Q: What does r²SCAN give for Ru2 V1 W1 [No. 123]?
A: The permittivity at 633 nm (ε1) is 4.0 and the permittivity at 633 nm (ε2) is 39.

Q: What does r2SCAN+rVV10 give for Ba1 Cs1 Sb1 [No. 194]?
A: The volume is 41.3 Å³/atom.

Q: What does r2SCAN+rVV10 give for As1 Se2 Sn1 Y4 [No. 10]?
A: The nearest neighbours (Y–As) is 2.90 Å, the nearest neighbours (Y–Se) is 2.93 Å and the nearest neighbours (Y–Sn) is 2.95 Å.

Task: estimate the r2SCAN+U result for LaCu3Mn4O12 [Im-3].
Answer: electrons per atom (filled shells, La 5d) 1.2, band centre from the Fermi level (filled shells, La 5d) -4.26 eV, electrons per atom (filled shells, La 4f) 0.2, band centre from the Fermi level (filled shells, La 4f) -3.08 eV, electrons per atom (filled shells, Cu 3d) 9.2 and band centre from the Fermi level (filled shells, Cu 3d) -4.12 eV